{"compound": "clean TiN(100)", "system": "reaction MeSH → SMe* + H* (by S-H scission, with the H going to the surface's N; MeSH = methanethiol), surface cell area 1.16 nm²", "method": "r²SCAN+rVV10", "remark": "this method missed its lab check on barriers", "ΔE‡ (from the adsorbed state) [eV]": 0.30, "apparent barrier (transition state vs. separated reactants) [eV]": -0.50}
{"compound": "amorphous InGaZnO₄ with a low mass density of 5.24 g cm⁻³", "system": "Zn atom (bonded to 4 O; 3.91 Å from the defect) at interstitial H (charge -1; as H on metal; nearest metals In at 1.9 Å, In at 2.1 Å, Ga at 3.1 Å, Zn at 3.3 Å and Zn at 3.5 Å)", "method": "r²SCAN", "remark": "not checked against measurements; a learned potential made the glass; usually not the lowest form at this charge; without the cell's charged background, about 0.2 eV higher per unit of positive charge; with the core hole its sign may differ", "initial-state Zn 1s core-level binding energy shift relative to the Zn average in the defect-free film [eV]": 0.02, "change in the atom's initial-state Zn 1s binding energy on introducing the defect [eV]": 0.09}
{"compound": "diamond cubic Si", "space_group": "Fd-3m", "system": "indium at a substitutional site (In_{Si}), charge 0, spin 1/2, about Cs symmetry, nucleus: Si with 4 Si at 2.35 to 2.36 Å, 3.71 Å from the atom with the most spin, mean of 2 alike", "method": "PBEsol on HSE06 geometries", "remark": "the cell is far too small for this state", "atomic spin population (Voronoi partitioning) [electrons]": 0.021}
{"compound": "the aqueous cleavage of the Si-O bond of SiF3-OSi(OH)2F (a cluster model of SiO2) by F⁻", "system": "3 further explicit waters, etchant at 1 mol/L, associative path", "method": "ωB97M-V/SMD//B3LYP-D4", "remark": "this method missed its lab check; no saddle was found, so a constrained structure stands in for it", "electronic energy of the first saddle point (Si–F bond formation) measured from the separated reactants [kJ/mol]": -67.7}
{"compound": "gaseous MoMe(CO)", "system": "name: carbonyl(methyl)molybdenum", "method": "r²SCAN-D4//ωB97X-D3(BJ)", "electronic energy gap (quartet minus sextet) [eV]": 0.15}
{"compound": "amorphous SiO₂ with a surface OH concentration of 4.1 per nm²", "system": "reaction O-H* + SiH4 → O-SiH3* + H2 (first ligand exchange), 1.45 nm² supercell", "method": "rev-vdW-DF2//r²SCAN+rVV10", "remark": "r2SCAN+rVV10 missed its lab check on barriers; one patch of a glass that a learned potential made", "transition-state energy relative to the adsorbed state [eV]": 1.48, "apparent activation energy (TS relative to the separated reactants) [eV]": 1.17, "backward barrier from the adsorbed products [eV]": 2.03, "Ea,overall incl. desorption (largest energy increase from any state to a later one) [eV]": 1.48}
{"compound": "wurtzite AlN with Hf on 6.25% of the cation sites and compensating vacancies on 2.08% of the cation sites", "system": "(0001) film at +2% biaxial strain, one quasi-random Al44Hf3N48 cell", "method": "LDA", "remark": "the same calculation in r2SCAN+rVV10 missed its lab check", "thickness-mode electromechanical coupling coefficient kt² [%]": 20.0}
{"compound": "trivalent Si center back-bonded to two N atoms and one O atom near the Si(001)/Si₄O₅N₂ interface", "system": "4.1 Å into the amorphous Si4O5N2 from interface 1, total charge 0, reaction: Si-Cl + H2O → Si-OH + HCl", "method": "RPBE", "remark": "one path at one site in one model; an end point may not be fully relaxed; not checked against measurements", "energy of the transition state with respect to a lone neutral passivated site and a free H₂O molecule [eV]": 1.29, "energy of the reaction end point, taking the isolated charge-neutral passivated site plus H₂O(g) as zero [eV]": 0.45}
{"compound": "interstitial H in amorphous In-Ga-Zn oxide (In:Ga:Zn = 3:2:1)", "system": "mean over samples", "method": "HSE06 (relaxed in HSE06) + transition-state theory with r²SCAN prefactors", "remark": "a learned potential made the glass; the activation energy is too high, to judge by measurements", "log10 of the defect diffusion coefficient in cm²/s at 100 °C, with the Fermi level at the CBM and trapping at charge -1": -17.4, "log10 of the defect diffusion coefficient in cm²/s at 200 °C, with the Fermi level at the CBM and trapping at charge -1": -14.0, "log10 of the defect diffusion coefficient in cm²/s at 300 °C, with the Fermi level at the CBM and trapping at charge -1": -11.8, "log10 of the defect diffusion coefficient in cm²/s at 400 °C, with the Fermi level at the CBM and trapping at charge -1": -10.3}
{"compound": "hydroxylated monoclinic HfO₂(-111) surface (2.3 terminal OH/nm², 2.3 bridging OH/nm²)", "system": "C atom (bonded to N and 2 C; C-N 1.35 Å, C-C 1.40 to 1.41 Å) of intact adsorbed benzotriazole, surface coverage 0.76 nm⁻²", "method": "HSE06 ΔSCF on r²SCAN+rVV10 geometries", "remark": "its lab check passed, but had no case like this", "EB(C 1s) (adsorbate-free surface E_vac = 0, calibrated to one experimental line) [eV]": 291.44}
{"compound": "reaction MoH2(EtCp)2* + H* → MoH2(EtCp)* + EtCpH* on Mo(110)", "system": "EtCpH: 1-ethylcyclopentadiene", "method": "harmonic transition-state theory on optB88-vdW//rev-vdW-DF2", "remark": "the same calculation in rev-vdW-DF2 missed its lab check on barriers; a much lower path may exist; only an estimate, as no saddle converged", "common logarithm of the rate constant of the forward reaction in s⁻¹ per site, at 200 °C and unit coverages": -11.5, "common logarithm of the rate constant of the forward reaction in s⁻¹ per site, at 300 °C and unit coverages": -7.1, "common logarithm of the rate constant of the forward reaction in s⁻¹ per site, at 400 °C and unit coverages": -4.1, "300 °C reverse rate constant per site at unit coverages, log10(k/s⁻¹)": -4.0}
{"compound": "gas-phase abstraction reaction of H atoms with YCl₃ to give YCl₂ and HCl", "method": "ωB97X-D3(BJ)", "Y–Cl bond distance (reacting bond, first reactant) [Å]": 2.43, "Mayer's bond order for the reacting yttrium-chlorine bond in the first-listed reactant": 1.02, "Hirshfeld stockholder charge of the first reactant's yttrium atom [e]": 0.87}
{"compound": "amorphous In-Ga-Zn-O (In:Ga:Zn = 3:1:1)", "system": "In atom (with a share of the trapped electrons; neighbours O at 2.17, 2.17, 2.18 and 2.40 Å; nearest metal Zn at 2.75 Å; 1.66 Å from the defect) at an O vacancy (charge 0; the missing O was bonded to 2 In and 2 Zn; nearest metals In at 1.7 Å, Zn at 2.1 Å, In at 2.2 Å, Zn at 2.6 Å and Ga at 3.2 Å)", "method": "LAK on r²SCAN geometries", "remark": "such values missed their lab check, which had only other elements; a learned potential made the glass", "C_Q (e²qQ/h) of ¹¹⁵In [MHz]": 198, "electric-field-gradient (EFG) asymmetry η": 0.39}
{"compound": "inward O diffusion at Pd(111)", "system": "1.7 O atoms per nm², from the lowest-energy adsorption site to the lowest-energy subsurface site at depth ≤ 2.15 Å", "method": "BEEF-vdW + harmonic transition-state theory on rescaled rev-vdW-DF2 geometries and vibrations", "log10 of the rate coefficient in 1/s at 200 °C": -8.0, "log10 of the rate coefficient in 1/s at 300 °C": -4.3, "log10 of the rate coefficient in 1/s at 400 °C": -1.7}
{"compound": "m-ZrO₂", "system": "cobalt interstitial (Coᵢ), chemical potentials referenced to the elemental phases", "method": "rev-vdW-DF2 with HSE06 band edges", "remark": "a lower state may be missing; not checked against measurements", "energy of defect formation with the Fermi level at the gap centre [eV]": 1.91, "favored charge state for the Fermi level at the gap center [e]": 2}
{"compound": "hafnium zirconium oxide (HfZrO₄)", "space_group": "Pc", "system": "fluorine–gallium complex (F_{O}–Ga_{Hf}), polar o-phase, (001) planes stacked Hf/Zr/Hf/Zr, q = 0, O site with 2 × d(Hf–O) of 2.04–2.13 Å and 1 × d(Zr–O) of 2.17 Å", "method": "r²SCAN", "remark": "such values missed their lab check", "O 1s EB(defective) − EB(pristine) in the initial-state picture for an atom 1.9 Å from the defect centre [eV]": 0.06, "O 1s EB(defective) − EB(pristine) in the initial-state picture for an atom 2.0 Å from the defect centre [eV]": 0.10, "O 1s EB(defective) − EB(pristine) in the initial-state picture for an atom 2.1 Å from the defect centre [eV]": 0.06, "O 1s EB(defective) − EB(pristine) in the initial-state picture for an atom 2.6 Å from the defect centre [eV]": -0.27, "O 1s EB(defective) − EB(pristine) in the initial-state picture for an atom 3.0 Å from the defect centre [eV]": 0.02, "O 1s EB(defective) − EB(pristine) in the initial-state picture for an atom 3.1 Å from the defect centre [eV]": 0.09}
{"compound": "Ba3Ge5", "space_group": "Cmcm", "system": "r2SCAN structure, axes b < a < c", "method": "r²SCAN", "average Fermi velocity [×10⁵ m/s]": 3.63}
{"compound": "polar o-Hf₀.₂₅Zr₀.₇₅O₂ with 12.5% of the cations replaced by Y and 3.12% of the O sites left vacant as compensation", "system": "no applied stress, one SQS realization with cell contents Zr₂₁Hf₇Y₄O₆₂", "method": "r²SCAN+rVV10", "remark": "a more distorted form of the stress-free polar phase is lower", "effective number of nearest neighbors of O": 3.4, "average bond length of O [Å]": 2.148}
{"compound": "gas-phase reaction AlH2(CH2CHCH2) → AlH(CH2CHCH2) + H", "method": "a collision-limit estimate on CCSD(T)//PBE0-D3(BJ) with Lindemann falloff", "remark": "not checked against measurements", "log10 of the upper-bound first-order rate constant (s⁻¹) at 300 °C under 100 Pa of N₂": -14.7}
{"compound": "Al2O3", "space_group": "R-3c", "system": "cleavage on the (10-11) plane, corundum-type structure, cut between atomic planes 0.44 Å apart, with O outermost on both sides", "method": "r²SCAN", "tensile stress across the cleavage plane when rigidly opened by 1.05 Å [GPa]": 38.5, "tensile stress across the cleavage plane when rigidly opened by 1.4 Å [GPa]": 25.9, "tensile stress across the cleavage plane when rigidly opened by 1.9 Å [GPa]": 13.3, "tensile stress across the cleavage plane when rigidly opened by 2.6 Å [GPa]": 4.87, "tensile stress across the cleavage plane when rigidly opened by 3.6 Å [GPa]": 1.06}
{"compound": "the gas-phase ion-pair formation e⁻ + B(CH2Ph)Cl2 → B(CH2Ph)Cl⁺ (rearranged) + Cl⁻ + e⁻", "method": "B2GP-PLYP-D3(BJ)//ωB97X-D3(BJ)", "remark": "not checked against measurements", "Eth (thermochemical, 0 K) [eV]": 7.85}
{"compound": "amorphous In-Ga-Zn-O (In:Ga:Zn = 3:1:2)", "system": "O atom (bonded to 2 In, 1 Ga and 1 Zn; 3.81 Å from the defect) at interstitial H (charge +1; as a hydroxyl; nearest metals In at 2.4 Å, In at 2.6 Å, In at 2.8 Å, In at 2.9 Å and In at 3.4 Å)", "method": "r²SCAN", "remark": "such values missed their lab check; a learned potential made the glass", "C_Q(¹⁷O) [MHz]": 2.86, "electric-field-gradient (EFG) asymmetry η": 0.81}
{"compound": "decomposition of surface-bound CH₃CH(CH₃)OH to surface-bound CH₃CH(CH₃)O and hydrogen adatom on Ni(111)", "method": "rev-vdW-DF2", "O-H bond length in the transition state (breaking bond) [Å]": 1.26, "magnitude of the imaginary frequency at the transition state in the rigid-slab approximation [cm⁻¹]": 1206, "net Bader charge on the adsorbate in the activated complex [e]": -0.25, "change in forward activation energy on including zero-point energy [eV]": -0.20}
{"compound": "ScCo2Si2", "space_group": "I4/mmm", "method": "PBEsol + Boltzmann transport", "remark": "the same calculation in r2SCAN missed its lab check", "ρa(373 K), phonon-limited [μΩ-cm]": 29.1, "ρc(373 K), phonon-limited [μΩ-cm]": 13.6, "direction-averaged phonon-limited resistivity at 373 K [μΩ-cm]": 21.1}
{"compound": "aqueous cleavage of the Si-O bond of Si(CH3)3-OSiH3 (a cluster model of a low-k organosilicate) by acetic acid", "system": "1 M etchant, 3 more waters treated explicitly, associative channel", "method": "r²SCAN-D4/SMD//B3LYP-D4", "remark": "this method missed its lab check", "effective activation Gibbs energy at 25 °C (maximum rise above the lowest preceding minimum, reactants included) [kJ/mol]": 113.3, "common logarithm of the transition-state theory (TST) rate per bond per second in 1 molar etchant at 25 °C": -7.1}
{"compound": "Ru(C₂H₅)(CO)(ads) → Ru(C₂H₅)(ads) + CO(ads) on Ru(10-15)", "method": "harmonic transition-state theory on RPBE//rev-vdW-DF2", "decadic logarithm of the forward rate coefficient in s⁻¹ at 200 °C": 11.8, "decadic logarithm of the forward rate coefficient in s⁻¹ at 300 °C": 12.0, "decadic logarithm of the forward rate coefficient in s⁻¹ at 400 °C": 12.1, "300 °C reverse rate constant per site at unit coverages, log10(k/s⁻¹)": 13.1}
{"compound": "β-Ga₂O₃", "system": "gallium–oxygen divacancy (V_{Ga}–V_{O}), charge 0, spin 1/2, on the Ga site with 4 O at a mean 1.84 Å and the O site with 3 Ga at a mean 1.91 Å, about Cs symmetry, nucleus: Ga with 4 O at 1.81 to 1.89 Å, 3.29 Å from the atom with the most spin, mean of 2 alike", "method": "PBEsol on HSE06 geometries", "remark": "the isotropic part lacks core polarization", "⁶⁹Ga isotropic hyperfine coupling [MHz]": -3.59, "b(⁶⁹Ga) (axial hf term, A∥ = a + 2b) [MHz]": 0.38}
{"compound": "AlCl adspecies on the Al termination of RuAl(100)", "method": "RPBE//rev-vdW-DF2", "remark": "the same calculation in rev-vdW-DF2 missed its lab check on binding energies", "ΔG of adsorption at 200 °C and a pressure of 10 Pa, harmonic adsorbate model [eV]": 0.08, "ΔG of adsorption at 300 °C and a pressure of 10 Pa, harmonic adsorbate model [eV]": 0.31, "ΔG of adsorption at 400 °C and a pressure of 10 Pa, harmonic adsorbate model [eV]": 0.54}
{"compound": "reaction MoCl5* + Si* → MoCl4* + SiCl* on Si-terminated hexagonal MoSi2(10-11)", "method": "harmonic transition-state theory on r²SCAN+rVV10//rev-vdW-DF2", "remark": "the same calculation in rev-vdW-DF2 missed its lab check on barriers; the surface itself rearranges", "common logarithm of the rate constant of the forward reaction in s⁻¹ per site, at 200 °C and unit coverages": -1.7, "common logarithm of the rate constant of the forward reaction in s⁻¹ per site, at 300 °C and unit coverages": 0.9, "common logarithm of the rate constant of the forward reaction in s⁻¹ per site, at 400 °C and unit coverages": 2.7, "300 °C reverse rate constant per site at unit coverages, log10(k/s⁻¹)": -2.1}
{"compound": "amorphous Ga-Zn oxide (Ga:Zn = 1:1)", "system": "Zn atom (bonded to 4 O at 1.84 to 2.33 Å), defect-free, quenched sample 2", "method": "r²SCAN", "remark": "such values missed their lab check; a learned potential made the glass", "C_Q(⁶⁷Zn) [MHz]": -38.3, "electric-field-gradient (EFG) asymmetry η": 0.57}
{"compound": "gaseous SiCl3I", "system": "name: trichloroiodosilane", "method": "ωB97M-V//ωB97X-D3(BJ)", "remark": "not checked against measurements", "electron affinity (adiabatic) [eV]": 1.18, "anion vertical detachment energy [eV]": 2.77}
{"compound": "gaseous Si(iPr)F3", "method": "PBE0-D3(BJ)", "total dipole moment [D]": 2.62, "HOMO energy, E_HOMO [eV]": -9.04, "computed energy difference between the LUMO and the HOMO [eV]": 8.74, "E_ZPE [kJ/mol]": 271.7, "molar entropy under standard conditions of pressure, 298 K [J/(mol K)]": 379, "harmonic wavenumber of the strongest infrared band [cm⁻¹]": 962}